According to PBEsol (partly with r2SCAN force constants) + T-matrix and Boltzmann transport, a Cu atom occupying a Si lattice site in beta-SiC (uncharged, 3 unpaired e⁻) (remark: the same calculation in r2SCAN missed its lab check; leaves out scattering by the defect's spin or reorientation; may not be converged in the phonon mesh; from a small supercell, whose images affect the defect strongly) has a lattice thermal conductivity at room temperature for a defect concentration of 1 × 10¹⁷ cm⁻³ of 480 W m⁻¹ K⁻¹, a lattice thermal conductivity at room temperature for a defect concentration of 1 × 10¹⁸ cm⁻³ of 461 W m⁻¹ K⁻¹, a κph (T = 300 K, n_def = 1 × 10¹⁹ cm⁻³) of 379 W m⁻¹ K⁻¹, a κph (T = 300 K, N_def = 1 × 10²⁰ cm⁻³) of 218 W m⁻¹ K⁻¹ and a lattice thermal conductivity κL (300 K, 1e21 defects/cm³) of 94.8 W m⁻¹ K⁻¹.

According to HSE06 (partly with r2SCAN force constants) + T-matrix and Boltzmann transport, an As interstitial in AlN (q = -1, defect density 1×10²⁰ cm⁻³, without phonon-carrier scattering, orientational average) (remark: the same calculation in r2SCAN missed its lab check on dopants that give free carriers; the defect's scattering is probably a little low; rough, as a distortion around the defect is nearly unstable) has a κ_lat at room temperature with defect-induced IFC changes alone (defect mass set to zero) of 85.4 W m⁻¹ K⁻¹.